With revTPSS, we obtain for Cl2Cu2Mg3O4 (space group I4/mmm, No. 139) (at 6 GPa) a N(E) within ~0.4 eV of E_F of 0.143 states/eV per atom.

Calculations on Au8Ca3 (space group Im-3m, No. 229) (at 6 GPa) with r2SCAN yield a N(E) within ~0.4 eV of E_F of 0.382 states/eV per atom.

With PBEsol, we obtain for Se4SnV (space group P-3m1, No. 164) a N(E) within ~0.4 eV of E_F of 0.491 states/eV per atom, a spin polarization ratio near the Fermi energy of 69.65 % and a maximum local spin moment of 1.281 μB.

Calculations on Mn2S4Zn (space group Fd-3m, No. 227) with PBE yield a N(E) within ~0.4 eV of E_F of 0.481 states/eV per atom, a spin polarization ratio near the Fermi energy of 66.18 % and a maximum local spin moment of 3.883 μB.

With rev-vdW-DF2, we obtain for MoReS8Sn2 (space group P3m1, No. 156) (-2.4% axial strain in the [11-20] direction) a N(E) within ~0.4 eV of E_F of 0.244 states/eV per atom.

With PBEsol, we obtain for Ge3PbSe8 (space group Cmmm, No. 65) a N(E) within ~0.4 eV of E_F of 0.644 states/eV per atom.

Calculations on CoNb3S6 (space group P6322, No. 182) (+1.5% (0001) biaxial strain) with GFN1-xTB (tight binding) yield a N(E) within ~0.4 eV of E_F of 0.871 states/eV per atom, a strain energy per atom of 3.327 meV per atom and a mean in-plane stress (negative in compression) of 1.913 GPa.

Calculations on Cd3Mn (space group P4/mmm, No. 123) (under +2.25% shear between [100] and [001]) with BLYP yield a N(E) within ~0.4 eV of E_F of 0.522 states/eV per atom and a maximum local spin moment of 3.855 μB.

Calculations on ordered PtIn1.5Al0.5 (space group Cmmm, No. 65) (-1.5% (001) biaxial strain) with PBEsol yield a N(E) within ~0.4 eV of E_F of 0.383 states/eV per atom and a mean in-plane stress (negative in compression) of -2.407 GPa.

With LDA, we obtain for NbS8W3 (space group Imm2, No. 44) (-2% (010) biaxial strain) a N(E) within ~0.4 eV of E_F of 0.278 states/eV per atom.

With r2SCAN, we obtain for AlLiMn4Se8 (space group F-43m, No. 216) (remark: not the ground state) a N(E) within ~0.4 eV of E_F of 0.371 states/eV per atom, a spin polarization ratio near the Fermi energy of 99.73 % and a maximum local spin moment of 3.944 μB.

Calculations on Hf2N7Ti3Zr2 (space group R3m, No. 160) with LDA yield a N(E) within ~0.4 eV of E_F of 0.346 states/eV per atom.

With revTPSS, we obtain for AlMg14Zn (space group Amm2, No. 38) a N(E) within ~0.4 eV of E_F of 0.372 states/eV per atom.

With PBE, we obtain for ordered W0.375Mo0.625N (space group Cm, No. 8) (-2% (001) biaxial strain) a N(E) within ~0.4 eV of E_F of 0.412 states/eV per atom.

With PBE, we obtain for Au2AgAl (space group P-6m2) (at 0.5 GPa) a N(E) within ~0.4 eV of E_F of 0.327 states/eV per atom.

With LAK, we obtain for ordered Ta0.375Nb0.625N (space group Imm2, No. 44) (-2.4% axial strain in the [001] direction) a N(E) within ~0.4 eV of E_F of 0.146 states/eV per atom.